formula	symmetry	system	method	remark	result
2H-MoS2	P63/mmc	F on S's site	G0W0 from r²SCAN + r²SCAN+rVV10 relaxation energies	not converged with the cell's size; not checked against measurements	ε(+1/0) − Ev 0.67 eV
sinoite (Si2N2O)	-	missing Si atom (V_Si), total magnetic moment 1 μB for q = -1 and 0 μB for q = -2, metastable configuration at q = -1	HSE06 hybrid DFT	one charge is never the lowest (negative U)	ε(-1/-2) − Ev 2.19 eV; Ec − ε(-1/-2) 4.40 eV
cubic Sc2O3	No. 206	Al-on-Sc substitution (Al_Sc), energetically preferred configuration in each charge state	HSE06 hybrid DFT	its two charges lie on unlike sites or axes; not checked against measurements	ε(+1/0) − Ev 0.49 eV; linear pressure coefficient of ε(+1/0) − E_VBM -14 meV/GPa; d[EC − ε(+1/0)]/dP 22 meV/GPa
HfO2	No. 29	Ti–N defect pair (Ti_Hf–N_O), energetically preferred configuration in each charge state	HSE06 hybrid DFT	not checked against measurements	ε(+3/+1) − Ev 1.97 eV; linear pressure coefficient of ε(+3/+1) − E_VBM -8 meV/GPa; d[EC − ε(+3/+1)]/dP 17 meV/GPa
interstitial Ni atom located within the sheet of suspended monolayer InSe	-	-	rev-vdW-DF2	such values missed their lab check	ε(+1/0) − Ev 0.29 eV; Ec − ε(+1/0) 1.17 eV; Fermi-level position of the +1/0 charge-state transition, with the vacuum level as zero -5.86 eV
MgO	No. 225	Pt-on-Mg substitution (Pt_Mg), energetically preferred configuration in each charge state	HSE06 hybrid DFT	not checked against measurements	ε(+1/0) − Ev 3.31 eV; linear pressure coefficient of ε(+1/0) − E_VBM 15 meV/GPa; d[EC − ε(+1/0)]/dP 50 meV/GPa
HfZrO4	Pc	Pt on Hf's site, net spin 0 μB at charge -2 and 1 μB at charge -3, in a metastable form at charge -2	r2SCAN meta-GGA	it has rearranged away from the named sites; one charge is never the lowest (negative U); this method missed its lab check	ε(-2/-3) − Ev 3.24 eV; Ec − ε(-2/-3) 1.22 eV
niobium atom replacing selenium in a free-standing 2H-WSe2 monolayer	-	-	r²SCAN+rVV10+SOC	such values missed their lab check	ε(+1/0) − Ev 0.40 eV; Ec − ε(+1/0) 1.01 eV; Fermi-level position of the +1/0 charge-state transition, with the vacuum level as zero -4.69 eV; ε(0/-1) − Ev 1.55 eV; Ec − ε(0/-1) -0.14 eV; Fermi-level position of the 0/-1 charge-state transition, with the vacuum level as zero -3.54 eV
trigonal Te	-	C interstitial defect (C_i)	r²SCAN+rVV10 with HSE06 band edges	an unsure finite-size correction; a lower state may be missing; spin-orbit coupling matters here, and is left out; a charge may not be stable; this method missed its lab check	ε(+2/+1) − Ev 0.16 eV; Ec − ε(+2/+1) 0.45 eV; ε(+1/0) − Ev 0.25 eV; Ec − ε(+1/0) 0.36 eV; ε(0/-1) − Ev 0.40 eV; Ec − ε(0/-1) 0.21 eV
neighbouring S vacancies within a single S atomic plane of free-standing monolayer 1T-ZrS2	-	-	dielectric-dependent range-separated hybrid r²SCAN	a shallow level, mostly set by the cell's size; depends on the cell's size; an unsure charge correction; such values missed their lab check	ε(+2/+1) − Ev 1.86 eV; Ec − ε(+2/+1) 1.00 eV; Fermi-level position of the +2/+1 charge-state transition, with the vacuum level as zero -5.65 eV
interstitial La in amorphous SiBCN containing 8% H	-	mean of per-cell minimum-energy sites	PBEsol on r²SCAN geometries	not checked against measurements; the glass is a bond-switching model; the guest binds to a flaw of the glass in some cells; this method may prefer other sites; a charge between them is left out, as it didn't stay on the guest	ε(+3/+1) − Ev 0.43 eV
CuAu-I ordered InGaAs2	-	Pt-on-Ga substitution (Pt_Ga), overall spin moment 1 μB when the defect charge is 0, 0 μB when it is -1	DD-r²SCAN	-	ε(0/-1) − Ev 0.55 eV; Ec − ε(0/-1) 0.10 eV